Calculated properties

We ran HSE06 hybrid DFT on a technetium-for-magnesium substitution (Tc<sub>Mg</sub>) in MgO (Fm-3m) (charge +3, spin 1, about D4h symmetry, nucleus: Tc with 6 O at 1.93 to 2.01 Å, part of the defect and with the most spin) (remark: transition-metal guests' couplings missed their lab check; the orbital term is left out, and may be large) and found that its principal ⁹⁹Tc hyperfine value (smallest in size) is -199 MHz, its principal ⁹⁹Tc hyperfine value (middle in size) is -404 MHz, its principal ⁹⁹Tc hyperfine value (largest in size) is -404 MHz and its core-polarization part of the isotropic ⁹⁹Tc hyperfine coupling is -81.0 MHz. When CFO(ads) → CO(ads) + F(ads) on the Rh(100) surface is calculated with harmonic transition-state theory on optB88-vdW//rev-vdW-DF2 (remark: the same calculation in rev-vdW-DF2 missed its lab check on barriers; the saddle is mainly another motion than the bond's breaking), the log10 of the forward rate constant in s⁻¹ (200 °C) is 8.9, the log10 of the forward rate constant in s⁻¹ (300 °C) is 9.8, the log10 of the forward rate constant in s⁻¹ (400 °C) is 10.4 and the log10 of the backward rate constant in s⁻¹ (300 °C, per site at unit coverages) is 1.0. When the Ag impurity on the (111) surface of Co (Fm-3m) (unreconstructed, with the B step (close-packed, with a triangular microfacet), on the vicinal (332) surface with terraces 11.3 Å wide, one Ag per 7.3 Å of step, with Ag in place of a top-layer Co atom at the step's foot) is calculated with RPBE on rescaled PBEsol geometries, the magnetic moment of Ag is 0.0 μB. We ran DD-RSH-CAM on the platinum interstitial (Pt<sub>i</sub>) in cubic SrTiO<sub>3</sub> (Pm-3m) and found that its distance from the Pt atom to its nearest neighbour, O (charge +4) is 1.90 Å, its distance from the Pt atom to its nearest neighbour, O (charge +3) is 1.90 Å, its distance from the Pt atom to its nearest neighbour, O (charge +2) is 2.01 Å and its distance from the Pt atom to its nearest neighbour, O (charge +1) is 2.08 Å. When loss of a C atom from CCHCHC* to the Al-terminated Ni<sub>2</sub>Al<sub>3</sub>(10-11) surface, leaving CHCHC* + C* is calculated with r²SCAN+rVV10//rev-vdW-DF2 (remark: not checked against measurements), the reaction energy (each species adsorbed separately) is -0.46 eV. We ran HSE06 hybrid DFT on a manganese-for-aluminum substitution (Mn<sub>Al</sub>) in alpha-Al<sub>2</sub>O<sub>3</sub> (charge +1, spin 3/2, about C3 symmetry, nucleus: Al with 6 O at 1.84 to 1.99 Å, 2.82 Å from the atom with the most spin, mean of 3 alike) (remark: the isotropic part lacks core polarization) and found that its isotropic ²⁷Al hyperfine coupling a is 4.33 MHz and its axial ²⁷Al hyperfine coupling b (A∥ = a + 2b) is 1.05 MHz. When a Zn atom (bonded to 4 O; 2.24 Å from the defect) at interstitial H (charge -1; as a hydroxyl; nearest metals Zn at 2.2 Å, Zn at 2.2 Å, Zn at 2.6 Å, In at 2.7 Å and In at 2.9 Å) in indium zinc oxide (amorphous, 1 In per 2 Zn) is calculated with HSE06 on r²SCAN geometries (remark: such values missed their lab check; a learned potential made the glass; it may ionize in a larger cell; metals trap two of the electrons, and in HSE06 such forms are almost never as stable as charge +1), the quadrupole coupling C_Q of ⁶⁷Zn is 22.2 MHz. When the band of the N-C stretch of CH2 bonded to two Mo and N (mixed with the N-C stretch of CH3 bonded to N; one mode per cell) at the reacting site after the step NMe2* → MeN=CH2* + H* (earlier: NMe2 is adsorbed alone) on uncovered (110) face of molybdenum (1.1 nm² cell) is calculated with DFT (PBEsol) (remark: not checked against measurements; the product may have lower forms), the infrared intensity (per cell, field normal to the surface) is 2.5 km/mol.